First-principles data

At the r²SCAN on HSE06 geometries level, a B_C-B_C pair in 4H-silicon carbide (4H polytype, charge +1, spin 1/2, on the quasi-cubic site of C and the quasi-cubic site of C, about C1 symmetry, nucleus: C with 4 Si at 1.84 to 1.91 Å, 3.12 Å from the atom with the most spin) (remark: probably depends on the cell's size; in a test radical the isotropic part was over 25% off the all-electron value) shows an isotropic ¹³C hyperfine coupling a of 7.78 MHz and an axial ¹³C hyperfine coupling b (A∥ = a + 2b) of 5.32 MHz.